{"formula": "polar orthorhombic (Pca21) HfO2 with Al on 3.12% of the cation sites and H on 1.56% of the anion sites", "case": "stress-free, one quasi-random Hf31AlO63H cell, uniform polarization reversal with oxygen crossing the cation planes, through Pbcm", "xc": "r2SCAN", "remark": "the same calculation in r2SCAN+rVV10 missed its lab check; real films switch at far lower fields", "intrinsic coercive field from the path's steepest slope (forward) [MV/cm]": 19.7, "intrinsic coercive field from the path's steepest slope (backward) [MV/cm]": 15.6}
{"formula": "amorphous In-Ga-Zn oxide (In:Ga:Zn = 2:1:2)", "case": "O atom (bonded to 1 In and 2 Zn; to 2 In and 1 Zn without the defect; 3.25 Å from the defect) at an O vacancy with one H 3.2 Å away (charge -1; as H on metal; the missing O was bonded to 1 In, 1 Ga and 2 Zn; the metals nearest to the vacant site are Ga at 1.5 Å, In at 1.9 Å, Zn at 2.2 Å, In at 3.0 Å and In at 3.6 Å)", "xc": "r2SCAN", "remark": "such values missed their lab check; a learned potential made the glass; metals trap two of the electrons, and in HSE06 such forms are almost never as stable as charge +1", "quadrupole coupling C_Q of ¹⁷O [MHz]": -2.34, "field-gradient asymmetry η": 0.72}
{"formula": "GaN (gallium(III) nitride)", "case": "palladium-on-gallium substitution, charge -1, spin 1, about Cs symmetry, nucleus: Ga with 4 N at 1.91 to 1.97 Å, 3.2 Å from the atom with the most spin, mean of 2 alike", "xc": "PBEsol on HSE06 geometries", "remark": "the isotropic part lacks core polarization", "isotropic ⁶⁹Ga hyperfine coupling a [MHz]": -12.6, "axial ⁶⁹Ga hyperfine coupling b (A∥ = a + 2b) [MHz]": -0.78}
{"formula": "a-HfO2 (6.7 OH/nm²)", "case": "band of the bend of OH bonded to two Hf (the 2nd highest in wavenumber of 5 such; one mode per cell) at the reacting site before the step O-HfCl3* + H2O → O-HfCl2(OH)* + HCl (earlier: HfCl4 binds at O-H and loses Cl as HCl), 1.2 nm² cell", "xc": "rev-vdW-DF2", "remark": "not checked against measurements; one small patch, and a learned potential made the glass", "infrared intensity (per cell, field normal to the surface) [km/mol]": 0.2}
{"formula": "dissociation of adsorbed (CH3)2NNH2 into CH3N(CH2)NH2* and H* on Ru(0001) bearing 1.3 2,4-dimethylpentadienyl per nm²", "case": "1.59 nm² cell, dmpd: 2,4-dimethylpentadienyl", "xc": "r2SCAN+rVV10//rev-vdW-DF2", "remark": "the same calculation in rev-vdW-DF2 missed its lab check on clean surfaces' barriers; the clean surface's cell may differ in width", "energy of the transition state less that on the clean surface, both relative to the gas [eV]": 0.45}
{"formula": "bare (0001)-oriented α-Al2O3 substrate", "case": "ordered monolayer of the carboxylic acid C7HF5O2 (R-COOH → RCOO* + H*, R = pentafluorophenyl, H* on a surface anion), 2.04 molecules per nm², 2 per cell", "xc": "optB88-vdW on rev-vdW-DF2 geometries", "remark": "not checked against measurements; a surface atom has sunk, which raises the work function, and another form may be as low", "reaction energy per molecule (from the uncoated surface and the gas, negative if favourable) [eV]": -3.23}
{"formula": "H-terminated Si(111) (one H per surface Si atom)", "case": "reaction Si-H* + SiH(NMe2)3 → Si-SiH(NMe2)2* + HNMe2 (ligand exchange on a hydrogen-ended surface), 1.15 nm² cell", "xc": "r2SCAN+rVV10", "remark": "not checked against measurements; a higher saddle may lie on the way; the saddle covers only part of the step", "activation barrier (from the adsorbed state) [eV]": 1.32, "transition-state energy (relative to the separated reactants) [eV]": 0.81, "reverse barrier (from the adsorbed products) [eV]": 0.92, "overall barrier (largest rise from any state to a later one, desorption included) [eV]": 1.32}
{"formula": "amorphous In-Ga-Zn oxide (In:Ga:Zn = 2:2:1)", "case": "O atom (of a hydroxyl; neighbours In at 2.16 Å (which has 5 O), In at 2.24 Å (6 O), In at 2.30 Å (6 O); H at 1.020 Å; 1.02 Å from the defect) at interstitial H (charge +1; as a hydroxyl; nearest metals In at 2.3 Å, In at 2.6 Å, In at 2.7 Å, In at 2.7 Å and Ga at 3.0 Å), 1 eV broadening, energy scale calibrated to ZnO's measured peak", "xc": "r2SCAN with a full core hole", "remark": "not checked against measurements; a learned potential made the glass; includes a lasting rearrangement of the glass", "peak cross-section of the O K-edge absorption (1st of 3 peaks) [Mb]": 1.03, "peak cross-section of the O K-edge absorption (2nd of 3 peaks) [Mb]": 1.26, "peak cross-section of the O K-edge absorption (3rd of 3 peaks) [Mb]": 0.41}
{"formula": "SiI adsorbed on the Si-terminated TaSi2(10-12) surface precovered with 7.9 Si atoms/nm²", "case": "1.53 nm² cell", "xc": "optB88-vdW//rev-vdW-DF2", "remark": "the same calculation in rev-vdW-DF2 missed its lab check on clean surfaces; the surface itself rearranges", "formation energy (against SiH4(g), HI(g) and H2(g)) [eV]": -1.30, "change in adsorption energy from the clean surface (positive if weaker) [eV]": 0.27}
{"formula": "the intermediate in the aqueous cleavage of the Si-N bond of Si(NHSiH3)(OH)2-NHSiH3 (a cluster model of silicon nitride) by H2F3⁻", "case": "3 further explicit waters, etchant at 1 mol/L, associative path; at this point: adduct", "xc": "ωB97M-V/SMD//B3LYP-D4", "Si-N Wiberg bond order (bond to the leaving group)": 0.41, "intrinsic atomic orbital charge on the central Si [e]": 1.84, "intrinsic atomic orbital charge on the leaving N [e]": -0.95, "Si-F Wiberg bond order (new bond)": 0.48}
{"formula": "the reaction H2* + Cl* → HCl* + H* on Al-terminated Ni2Al3(10-11)", "xc": "rev-vdW-DF2", "remark": "this method missed its lab check; the top lies below the separated reactants or products", "activation barrier from the separately adsorbed reactants [eV]": 1.38}
{"formula": "a single Ag adatom on monolayer h-BN", "xc": "r2SCAN+rVV10 in VASP", "remark": "this method missed its lab check on barriers; the search for paths was incomplete", "hopping diffusion barrier in the easiest direction [eV]": 0.006}